Computed values

At the HSE06 on r²SCAN geometries level, an O atom (bonded to 2 In and 1 Zn; to 2 In and 2 Zn without the defect; 1.45 Å from the defect) at an O vacancy holding two H (charge +2; as one H on metal and a hydroxyl; the missing O was bonded to 1 In and 3 Zn; nearest metals Zn at 1.8 Å, In at 2.0 Å, Zn at 2.4 Å, Zn at 2.4 Å and In at 3.6 Å) in In-Ga-Zn oxide (amorphous, 5:1:6 metal atomic ratio) (remark: such values missed their lab check; a learned potential made the glass; includes a lasting rearrangement of the glass) shows a quadrupole coupling C_Q of ¹⁷O of 3.00 MHz.
According to ωB97M-V//ωB97X-D3(BJ), gaseous Ru(CH3O)Cl3 (remark: a ground state's spin is unsure) has a ground-state spin multiplicity of 1.
According to TASK on r²SCAN+rVV10 geometries, polar o-phase (Pca21) ZrO₂(001) with IrAl(110) top and bottom contacts shorted together (8-cation-layer monodomain film, abrupt interfaces, CsCl-type IrAl electrodes strained to match, cubic fluorite as the polarization reference) (remark: the same calculation in HSE06 missed its lab check; sensitive to the k-mesh) has an electron barrier (interface that the polarization points away from) of 2.31 eV, an electron barrier (interface that the polarization points toward) of 2.44 eV, a hole barrier (interface that the polarization points away from) of 2.82 eV and a hole barrier (interface that the polarization points toward) of 2.69 eV.
According to r²SCAN+rVV10, the tetragonal P42/nmc phase of ZrO₂ with Y (12.5% of cation sites) and Ce (6.25% of cation sites), charge-balanced by vacancies on 3.12% of the O sublattice (zero pressure, one Zr₂₆Y₄Ce₂O₆₂ SQS) (remark: the tetragonal cell is distorted, and is tetragonal only on average) has a density of 6.045 g/cm³ and an effective polar phonon frequency of 252 cm-1.
At the r²SCAN on r²SCAN+rVV10 geometries level, a surface O atom (bonded to H, and to Sn of the adsorbate; 3.2 Å above the adsorbate-free surface's top heavy atom) beside reacted SnF4 (split into F3HOSn (with OH from the slab, on O) and F (on Al)) on hydroxyl-terminated α-Al₂O₃(0001) at a bridging OH coverage of 15.3 nm⁻² (θ = 0.73 nm⁻²) (remark: other products may be lower) shows a Bader charge of O (ground state) of -1.19 e.
According to transition-state theory on rev-vdW-DF2//r²SCAN+rVV10, the reaction butanal → C4H8O* (in which the surface's Si-N bond parts) on amorphous Si₃N₄ with surface densities of 4.3 NH₂ and 4.3 NH per nm² (1.16 nm² surface unit cell, gas-phase pressure of 10 Pa) (remark: this method missed its lab check on sticking probabilities; its edge-sharing tetrahedra may be unusually reactive; one patch of a glass that a learned potential made; the product can fall back, so it assumes a further step that takes 1 s; the slab has a lower form) has a log10 of the net rate per site in s⁻¹, ignoring competing reactions (150 °C) of -4.2, a log10 of the net rate per site in s⁻¹, ignoring competing reactions (250 °C) of -3.7, a log10 of the net rate per site in s⁻¹, ignoring competing reactions (350 °C) of -4.0 and a log10 of the net rate per site in s⁻¹, ignoring competing reactions (450 °C) of -5.4.
At the r²SCAN+rVV10 level, a Pca2_1 ZrO₂ (010) slab in vacuum (6 cation layers) (polar axis along c, in-plane lattice parameters relaxed, areas refer to the as-cut cell, clean surfaces) (remark: not checked against measurements) shows a surface energy (mean of both faces) of 2.08 J/m2, an energy relative to the bulk monoclinic (P21/c) phase of 613.8 meV per cation, an energy of the crystal that it was cut from relative to the bulk monoclinic (P21/c) phase of 34.8 meV per cation and a magnitude of the difference between its faces' vacuum levels of 0.00 eV.
According to PBEsol + Boltzmann transport with a constant mean free path, oP10-B₄Cr (r2SCAN-relaxed structure, c < a < b) (remark: the same calculation in r2SCAN missed its lab check; so anisotropic that a polycrystal's value can lie far from the mean) has an apparent carrier density from the size of the mean Hall coefficient at 295 K of 1.25 ×10²² cm⁻³ and a Hall mobility at 295 K per nm of mean free path of 1.21 cm²/(V s).
According to r²SCAN + T-matrix and Boltzmann transport, Hᵢ in cubic AsB [F4̄3m, no. 216] (BTE-RTA, T = 300 K, q = -1, n_def = 1e20 cm⁻³, carrier-phonon scattering not included) (remark: this method missed its lab check on dopants that give free carriers) has a phonon frequency (below which 50% of the heat is carried) of 3.6 THz and a phonon mean free path (below which 50% of the heat is carried) of 200 nm.
At the r²SCAN with HSE06 band edges level, Cᵢ in cubic O₃Sc₂ (growth conditions chosen to minimise the dopant's formation energy, C chemical potential 0 eV referenced to the element) (remark: a lower state may be missing; not checked against measurements) shows a formation energy with Fermi level at valence band top (charge +3) of -2.96 eV, a formation energy with Fermi level at valence band top (charge +2) of -0.82 eV, a formation energy with Fermi level at valence band top (charge +1) of 2.20 eV, a formation energy with Fermi level at valence band top (charge 0) of 5.85 eV and a formation energy with Fermi level in mid gap of 4.87 eV.
According to HSE, Vac_C-Vac_C in cubic diamond (C) (charge 0, spin 1, about C2 symmetry, nucleus: C with 3 C at 1.50 to 1.51 Å, 2.64 Å from the atom with the most spin, mean of 2 alike) (remark: the ground state is unsure; may be spin-contaminated) has a principal ¹³C hyperfine value (smallest in size) of -35.8 MHz, a principal ¹³C hyperfine value (middle in size) of -36.5 MHz, a principal ¹³C hyperfine value (largest in size) of -89.1 MHz and a core-polarization part of the isotropic ¹³C hyperfine coupling of 20.9 MHz.
According to r²SCAN-D4/SMD//B3LYP-D4, the aqueous oxidation of the Ge-H bond of GeH(GeH3)2-H (a cluster model of germanium) by H2O2 with H3O⁺ (one-step oxidation by 1 molar preassociated etchant with 3 added explicit waters) (remark: this method missed its lab check) has a Gibbs energy of the reactant complex relative to the separated reactants (25 °C) of 20.3 kJ/mol, a Gibbs energy of the transition state relative to the separated reactants (Ge-O forms, H-O forms, Ge-H breaks, O-O breaks and H transfer, 25 °C) of 71.0 kJ/mol and a Gibbs energy of the product complex relative to the separated reactants (25 °C) of -351.2 kJ/mol.
At the HSE06 on r²SCAN geometries level, an added zinc atom in amorphous SiO₂ of low density (EF = (E_VBM + E_CBM)/2) (remark: not checked against measurements; the glass is a bond-switching model; no lower charge was tried) shows a most stable charge state of 0.00 e.
According to rev-vdW-DF2, Ga substituting for one Si atom at a depth of 5.1 Å in Si-terminated PtSi(011) (axis convention b < a < c) (remark: this method missed its lab check on pure metals) has a substitution energy (Ga taken from gaseous GaH3 minus 3/2 H2, Si returned to solid Si) of -1.71 eV.
According to HSE, Vac_O-As_Si in alpha-quartz O₂Si [P3₂21, no. 154] (charge 0, spin 1/2, about C1 symmetry, nucleus: O with 2 Si at 1.62 Å, 1.62 Å from the atom with the most spin, the lower in isotropic coupling's size of 2 such) has a net p spin on the atom (in its PAW sphere) of 0.039 electrons.
According to r²SCAN, a free-standing 0.51 nm thick (10-10) film of WC [P-6m2] (4 atomic layers, unlike faces with the top one C-terminated, 300 K, current along [1-210]) (remark: not checked against measurements; magnetic here, unlike the bulk, perhaps spuriously; functionals differ widely on its moments) has a ballistic conductance per width (Fermi level shifted by -0.2 eV) of 9.69 G₀/nm, a ballistic conductance per width (Fermi level shifted by -0.1 eV) of 8.97 G₀/nm, a ballistic conductance per width (Fermi level shifted by +0.1 eV) of 8.15 G₀/nm and a ballistic conductance per width (Fermi level shifted by +0.2 eV) of 7.77 G₀/nm.
According to scalar-relativistic PBE0, an isolated neutral As–Rb atom pair (lowest-lying state found, central collision (b = 0), energy in the centre-of-mass frame) (remark: not checked against measurements) has a distance of closest approach (at 1000 eV) of 0.615 Å and a distance of closest approach (at 3000 eV) of 0.4304 Å.
At the r²SCAN level, an In atom (with a share of the trapped electrons; neighbours O at 2.08, 2.12, 2.25 and 2.31 Å; nearest metal In at 2.93 Å; 2.76 Å from the defect) at interstitial H (charge -1; as a hydroxyl; nearest metals Zn at 2.4 Å, Ga at 2.5 Å, Ga at 2.6 Å, In at 2.8 Å and Ga at 2.8 Å) in In-Ga-Zn oxide (amorphous, 2:1:2 metal atomic ratio) (remark: not checked against measurements; a learned potential made the glass; the structure isn't a minimum in HSE06; it may ionize in a larger cell; metals trap two of the electrons, and in HSE06 such forms are almost never as stable as charge +1; includes a lasting rearrangement of the glass; without the cell's charged background, about 0.2 eV higher per unit of positive charge; with the core hole its sign may differ) shows an initial-state In 1s binding-energy shift (relative to its element's mean in the defect-free film) of 0.17 eV and an initial-state In 1s binding-energy shift (relative to the same atom without the defect) of 0.20 eV.
At the PBE0-D3(BJ)/SMD//B3LYP-D4 with no outer waters level, the aqueous conversion of [MoO3(H2SiO4)]²⁻ (tetrahedral, singlet, ligand bound by 1 O, protonated at O ×2) to [MoO3(H3SiO4)(OH)]²⁻ (trigonal bipyramidal, singlet, ligand bound by 1 O, protonated at O ×3) (balanced by liquid water; ligand, in any protonation state: silicate) (remark: not checked against measurements) shows a standard Gibbs energy change at 25 °C of 12.9 kJ/mol.
According to r²SCAN-D4//ωB97X-D3(BJ), gaseous ZrF2(NMe2)2 (name: bis(dimethylamido)difluorozirconium) (remark: not checked against measurements) has a vertical ionization energy of 7.98 eV and an adiabatic ionization energy of 7.30 eV.
According to RPBE//r²SCAN+rVV10, the etch step (*O)(*Si)(*SiCl)SiCl + HCl(g) → (*O)(*SiCl)SiCl2 + *SiH (HCl breaking the Si-Si back bond; O inserted in one of its back bonds) on (2×1)-reconstructed Si(100) surface with each dimer atom capped by a single Cl (in-plane cell area of 1.18 nm²) (remark: not checked against measurements) has an adsorption energy before reaction (negative if bound) of 0.06 eV and a reaction energy (from the separated reactants to the product) of 0.24 eV.
At the r²SCAN level, As on Si's site next to interstitial O in 4H-SiC [P63mc] (in its lowest form at each charge) (remark: not checked against measurements) shows a lowest principal value of the elastic dipole (positive if it expands the crystal) (charge -1, Fermi level at the valence band top) of 13.9 eV, a middle principal value of the elastic dipole (positive if it expands the crystal) (charge -1, Fermi level at the valence band top) of 15.2 eV and a highest principal value of the elastic dipole (positive if it expands the crystal) (charge -1, Fermi level at the valence band top) of 21.6 eV.
According to PBEsol on r²SCAN+rVV10 geometries, Mg in place of Ga paired with Hf in place of Ga at the 180° domain wall on (10-10) in wurtzite GaN (the zigzag inversion boundary IDB*, charge 0, defect at (0.333, 0.667, 0) and (-0.333, 0.333, -0.5) of the non-polar parent's cell, one defect per 99 Å² of wall, wall moving held flat) (remark: not checked against measurements) has a highest overall climb for the wall to pass the defect (easier direction) of 3.409 eV, a highest overall climb for the wall to pass the defect (harder direction) of 3.448 eV and a barrier for the same area of wall without the defect of 3.305 eV.
According to RPBE//r²SCAN+rVV10, the etch step CCl4(g) → CCl3 (on 1 Ru) + Cl (on 1 Ru), where the CCl3 is held only through its Cl, with no bond from its C to the surface (CCl4 breaking its C-Cl bond) on (110)-oriented RuAl with a clean surface (cell area 1.00 nm²) (remark: not checked against measurements; its electronic state is in doubt; r2SCAN+rVV10's magnetism here may be an artefact) has an activation barrier (from the adsorbed state) of 0.09 eV, a transition-state energy (relative to the separated reactants) of -0.10 eV and an overall barrier (largest rise from any state to a later one) of 0.10 eV.